DFT results

compound & space group & system & method & remark & result \\
\hline
wurtzite Zn$_{0.67}$Mg$_{0.33}$O:Hf with 2.08% cation-site substitution and 2.08% of cation sites vacant for charge compensation & - & cell and ions relaxed to zero stress, one Zn$_{30}$Mg$_{16}$HfO$_{48}$ SQS cell, single ferroelectric domain & r2SCAN meta-GGA & not checked against measurements & elastic constant C$_{11}$ 196 GPa; elastic constant C$_{12}$ 116 GPa; elastic constant C$_{13}$ 101 GPa; elastic constant C$_{33}$ 146 GPa; elastic constant C$_{44}$ 44 GPa \\
Cu 2-atom cluster on α-cristobalite SiO$_{2}$(101) with 4.9 F per square nanometre & - & lowest-energy isomer identified, without surface reaction & HSE06+D3(BJ)//r2SCAN+rVV10 & the same calculation in r2SCAN+rVV10 missed its lab check & E$_{b}$/n relative to isolated adatoms (positive = attractive) 0.96 eV; energy to remove one atom from the cluster as an isolated adatom 1.93 eV; average energy per atom needed to remove all atoms of the cluster from the surface to vacuum as free atoms 1.18 eV \\
elementary step CH$_{3}$C(N)CHO* + * → CH$_{3}$C(CH)N* + O* on Cu(111) & - & - & harmonic transition-state theory on optB88-vdW//rev-vdW-DF2 & the same calculation in rev-vdW-DF2 missed its lab check on barriers & 200 °C forward rate constant, log10(k/s⁻¹) -8.9; 300 °C forward rate constant, log10(k/s⁻¹) -5.1; 400 °C forward rate constant, log10(k/s⁻¹) -2.5; log10 of the backward rate constant in site⁻¹ s⁻¹ at 300 °C and unit coverages 4.1 \\
hydroxylated β-Ga2O3(010), with 5.8 terminal OH and 5.8 bridging OH per nm² & - & reaction O-H* + SnBr4 → O-SnBr3* + HBr (first ligand exchange), 1.37 nm² cell & RPBE//r2SCAN+rVV10 & r2SCAN+rVV10 missed its lab check on barriers; a higher saddle may lie on the way; a lower path may exist & activation energy from the adsorbed state 1.56 eV; E$_{TS}$ relative to separated reactants 1.66 eV; reverse activation barrier with an intermediate as starting state 0.57 eV; ΔE‡_overall, largest rise from any state to a subsequent one, desorption step included 1.66 eV \\
OH-terminated amorphous Al$_{2}$O$_{3}$ (7.2 OH nm⁻²) & - & reaction O-H* + MoO2Cl2 → O-MoO2Cl* + HCl at a full inhibitor layer of trichloro(propyl)silane (bound by Si(nPr)Cl3 + H* → SiC3H7Cl2* + HCl; 2.7 per nm²), A = 1.11 nm² per cell & optB88-vdW//r2SCAN+rVV10 & not checked against measurements; one patch of a glass that a learned potential made; the separated products may be too high; the slab has a lower form & reaction energy to the fully separated products, referenced to the separated reactants 0.22 eV \\
gas-phase reaction e + TaCl$_{4}$I → TaCl$_{4}$ + I⁺ + 2e & - & - & PBE0-D3(BJ)//ωB97X-D3(BJ) & not checked against measurements; includes a large, rough spin-orbit shift & minimum energy thermochemically required for the reaction at 0 K 12.58 eV \\
Al$_{3}$Ni$_{5}$ & Cmmm, #65 & vacant nickel site, axes labelled so that a is shorter than b & RPBE + transition-state theory with r2SCAN vibrations & the same calculation in r2SCAN missed its lab check on diffusion in compounds & log10 of the defect diffusion coefficient along the b axis in cm²/s at 300 °C -12.2 \\
adsorbate-free Ru(0001) & - & band of the antisymmetric C-H stretch of CH3 bonded to Ru and Si (2 modes per cell) at the reacting site before the step Cl* + SiMe3* → SiMe3Cl (earlier: SiMe3Cl dissociates at its bond to Cl), in-plane cell area of 1.0 nm² & rev-vdW-DF2 & not checked against measurements & infrared intensity per cell for polarization perpendicular to the surface 0.1 km/mol \\
polar orthorhombic (Pca21) Hf$_{0.5}$Zr$_{0.5}$O$_{2}$ with Te on 3.12% of the cation sites & - & zero stress, single Zr$_{16}$Hf$_{15}$TeO$_{64}$ SQS cell, homogeneous polarization switching with polar and spacer layers interchanged & r2SCAN+rVV10 & not checked against measurements & energy offset of the reversed-polarization state from the starting state, without dopant migration 0.2 meV per formula unit; P$_{s}$ = ΔP/2 along the c axis 51.9 μC/cm² \\
gallium impurity at the CSL Σ9 (221)[1$\bar{1}$0] symmetric tilt boundary in fcc aluminum & - & one impurity atom per 0.96 nm² & r2SCAN meta-GGA & not checked against measurements & ΔE$_{seg}$,FS from substitutional bulk Al, minimum-energy site on either fracture surface, negative if bound -0.42 eV \\
a (111) superlattice of perovskite SrTiO3 and LaAlO3 & - & 2 and 2 cation planes in turn, stress-free, space group R3, pseudocubic axes a ≤ b ≤ c & PBEsol on r2SCAN+rVV10 geometries & this method missed its lab check; functionals give different space groups & optical dielectric constant along the a axis 5.31; relative permittivity at optical frequencies for E ∥ b 5.31; c-axis electronic dielectric constant 5.31 \\
the gas-phase ion-pair formation e⁻ + ZrCl2(NEt2) → ZrCl2⁻ + NEt2⁺ (rearranged) + e⁻ & - & - & ωB97M-V//ωB97X-D3(BJ) & not checked against measurements & minimum energy thermochemically required for the reaction at 0 K 7.62 eV \\